| crystal | space group | theory | result |
|---|---|---|---|
| GdSb3O9 | P21/m | r²SCAN shifted to the HSE06 gap | n_∞ 1.97; clamped-ion dielectric permittivity ε(∞) 3.88; n at 589 nm 2.01; birefringence in the long-wavelength limit 0.054; birefringence at 589 nm 0.054; Abbe's number 31 |
| RhMgF6 | P312 | DFT (r2SCAN) | mean atomic volume 11.6 Å^3/atom |